Calculated properties

[r²SCAN+rVV10 on rev-vdW-DF2 geometries] bare (111)-oriented nickel surface, ordered monolayer of C6H6O (R-OH → RO* + ½ H2, R = phenyl), molecular coverage 4.81 nm⁻², 2 per periodic cell (remark: not checked against measurements; uncertain by about 0.2 μB): adsorbate-induced shift in the spin moment of the FM slab = -0.1 μB per molecule
[BEEF-vdW on rev-vdW-DF2 geometries] bare Co(0001), ordered monolayer of the thiol C6H5F9S (R-SH → RS* + ½ H2, R = 1H,1H,2H,2H-perfluorohexyl), 3.81 molecules per nm², 2 per cell (remark: not checked against measurements; uncertain by about 0.2 μB): adsorbate-induced shift in the spin moment of the FM slab = -0.4 μB per molecule